DFT results

Calculations on a vacuum-separated ZrO₂ (111) slab containing 3 cation planes and constructed from the non-centrosymmetric orthorhombic structure (space group Pca2_1) (polar axis c, 1×2 cell, with 1 × (O²⁻ added on the positive face and O²⁻ taken off on the negative face) per 92 Å² cell) with r2SCAN+rVV10 (remark: not checked against measurements; the k-mesh can miss a band edge) yield an electron affinity χ of the positively poled surface, referenced to the bulk conduction band minimum of 2.84 eV and a bulk-referenced electron affinity (negative polarization face) of 2.72 eV.

With r2SCAN+rVV10, we obtain for a vacuum-separated HfO₂ (100) slab containing 12 cation planes and constructed from the non-centrosymmetric orthorhombic structure (space group Pca2_1) (polar axis c, bare) (remark: not checked against measurements; the k-mesh can miss a band edge) an EA (bulk band edge, mean of both faces) of 3.05 eV.

Calculations on a slab model of the monoclinic Hf₀.₅Zr₀.₅O₂ (010) surface (P21/c, free-standing, 6 cation layers) (Hf and Zr in alternate planes, with 1 NH3 taken up on each face per 27 Å² cell) with HSE06 on r2SCAN+rVV10 geometries (remark: not checked against measurements; sensitive to the arrangement of H; the k-mesh can miss a band edge) yield a χ (from bulk CBM, face with higher E_vac) of 2.03 eV and an E_vac − E_CBM(bulk) at the face with the lower vacuum level of 1.98 eV.

With r2SCAN+rVV10, we obtain for a free-standing (001)-oriented anatase TiO₂ film (I41/amd, 10 cation layers thick) (bare) (remark: not checked against measurements; the k-mesh can miss a band edge) an EA (bulk band edge, mean of both faces) of 4.67 eV.